[PBEsol on HSE06 geometries] wurtzite AlN in P63mc, interstitial C, charge +1, spin 1/2, about Cs symmetry, nucleus: Al with 3 N at 1.85 to 1.86 Å and 1 C at 1.95 Å, 2.72 Å from the atom with the most spin, mean of 2 alike: ²⁷Al CQ = 9.22 MHz, Voronoi spin population of the atom = 0.065 electrons
[r2SCAN+rVV10] clean TiN(100), reaction Ru(EtCp)2 → C14H17Ru* + H* (by C-H scission, on the surface's metal atoms; Ru(EtCp)2 = bis(ethylcyclopentadienyl)ruthenium) at a full inhibitor layer of 1,3-dimethylimidazol-2-ylidene (bound by IMe → C5H7N2* + ½ H2; 3.4 per nm²), 1.78 nm² cell (remark: not checked against measurements): energy of the transition state with respect to the separated reactants = 1.26 eV, transition-state destabilization by the inhibitor (positive if raised), inhibited minus uninhibited surface at their respective best sites = 0.94 eV
[r2SCAN with HSE06 band edges] sphalerite ZnSe, Ta interstitial, in the growth that favours it most, with chemical potentials relative to the elements of -0.06 eV for Ta (remark: a lower state may be missing; an unsure finite-size correction; not checked against measurements): formation energy at the VBM for charge state +5 = 0.96 eV, formation energy at the VBM for charge state +4 = 0.93 eV, formation energy at the VBM for charge state +3 = 0.84 eV
[DFT (PBEsol)] wurtzite Ga0.75Sc0.25N with Gd on 12.5% of the cation sites, stress-free, one quasi-random Ga30Sc12Gd6N48 cell, uniform polarization reversal through the layered hexagonal structure (remark: not checked against measurements): ferroelectric switching barrier = 178.1 meV per formula unit, E_reversed − E_initial (dopants fixed in place) = 2.7 meV per formula unit
[DFT (r2SCAN)] amorphous InGaZnO4 (a-InGaZnO4), O atom (bonded to 2 In, 1 Ga and 1 Zn; 3.12 Å from the defect) at an O vacancy holding two H (charge +2; as one H on metal and a hydroxyl; the missing O was bonded to 1 Ga and 3 Zn; nearest metals Zn at 1.8 Å, Zn at 1.9 Å, Zn at 2.7 Å, Ga at 3.1 Å and In at 3.4 Å) (remark: such values missed their lab check; a learned potential made the glass): nuclear quadrupole coupling constant C_Q of ¹⁷O = -2.93 MHz, electric-field-gradient (EFG) asymmetry η = 0.55
[PBE0-D3(BJ)//ωB97X-D3(BJ)] gas-phase dissociative electron attachment e⁻ + GeMe2Br2 → GeMe2Br⁻ + Br (remark: not checked against measurements): 0 K thermochemical threshold energy = 1.62 eV
[r2SCAN+rVV10//rev-vdW-DF2] reaction AlH(acac)* → Al(acac)* + H* on Ni(111), acac: acetylacetonate (remark: the same calculation in rev-vdW-DF2 missed its lab check): energy barrier for the surface reaction from the adsorbed initial state = 0.05 eV
[transition-state theory on rev-vdW-DF2//r2SCAN+rVV10] wurtzite CoO(0001) with 5.7 bridging OH per nm² (a model of cobalt's native oxide), reaction [C5H7O2]* + Ru(EtCp)2 → EtCp* + [C5H7O2]Ru(EtCp)* (Ru(EtCp)2 = bis(ethylcyclopentadienyl)ruthenium) at a full inhibitor layer of acetylacetone (enol) (bound by Hacac + OH* → C5H7O2* + H2O; 2.8 per nm²), 1.40 nm² cell, gas at 10 Pa (remark: not checked against measurements; a structure isn't fully relaxed; from a constrained structure, not a true saddle; the final products' energy is unknown; this method nearly closes the oxide's gap; with estimated vibrations): log10 of the net rate per site in s⁻¹ at 150 °C, for this reaction in the absence of competing ones = -63.5, log10 of the net rate per site in s⁻¹ at 250 °C, for this reaction in the absence of competing ones = -51.6, log10 of the net rate per site in s⁻¹ at 350 °C, for this reaction in the absence of competing ones = -43.5